First-principles data

[LAK on r2SCAN geometries] amorphous gallium-zinc oxide (5:1 Ga:Zn), Ga atom (bonded to 4 O; 3.28 Å from the defect) at an O vacancy (charge +2; the missing O was bonded to 3 Ga; nearest metals Ga at 1.8 Å, Ga at 1.9 Å, Ga at 2.6 Å, Ga at 3.2 Å and Ga at 3.3 Å) (remark: such values missed their lab check; a learned potential made the glass; includes a lasting rearrangement of the glass; the sign means little, as η is near 1): ⁷¹Ga NMR quadrupolar coupling parameter C_Q = 14.6 MHz
[LAK on r2SCAN geometries] Ga₂O₃ in the amorphous state, Ga atom (bonded to 4 O; 3.80 Å from the defect) at interstitial H (charge -1; as H on metal; nearest metals Ga at 1.5 Å, Ga at 2.6 Å, Ga at 3.4 Å, Ga at 3.4 Å and Ga at 3.5 Å) (remark: such values missed their lab check; a learned potential made the glass; usually not the lowest form at this charge): ⁷¹Ga NMR quadrupolar coupling parameter C_Q = 10.5 MHz